La3Rh2In3 (C2/m) by PET-OMAD-S (machine-learned potential) -> volume 25.1 Å³/atom
Au3Ag2CuIn2 (No. 8) by DFT-r2SCAN -> volume 18.2 Å³/atom